Calculated properties

| formula | symmetry | case | functional | remark | energy of formation [eV per atom] | measured |
|---|---|---|---|---|---|---|
| In2Ga4Se3S3 | Cm | - | r²SCAN+D3(BJ) | - | -0.71 | - |
| VGe2Sb | R3m | - | r²SCAN | - | 0.25 | - |
| GeIn2Te4 | R-3m | sheet, 1 layer | DFT-LDA | doubtful: it includes the strain energy of another functional's geometry | -0.15 | - |
| B31 nickel monosilicide | - | - | r²SCAN | - | -0.48 | formation enthalpy = -86.1 kJ/mol (298 K) |
| GdEuO2 | R3m | - | GGA-PBE | - | -2.71 | - |
| gamma-Ge3N4 | Fd-3m | - | PBE+D3(BJ) | doubtful: it includes the strain energy of another functional's geometry | -0.13 | Ge3N4 (phase not stated): formation enthalpy = -15.1 kcal/mol (298 K) |
| CsCl-type ruthenium monosilicide | Pm-3m | - | DFT-LDA | doubtful: it includes the strain energy of another functional's geometry | -0.68 | RuSi (phase not stated): formation enthalpy = -84.5 kJ/mol (298 K) |
| ordered Sn0.25Ge0.625Si0.125 | Pm | - | AM05 | - | 0.07 | - |
| ordered Hf0.5Zr0.5As | P-6m2 | - | r²SCAN | - | -1.25 | - |
| BiSbS3 | R3m | sheet, 1 layer | DFT-LDA | - | -0.35 | - |
| Hf2N2S | P6_3/mmc | - | GGA-PBEsol | - | -1.92 | - |
| SnS | Pnma | - | MS2 | doubtful: it includes the strain energy of another functional's geometry | -0.47 | formation enthalpy = -100 kJ/mol, or -0.5182 eV/atom (298 K) |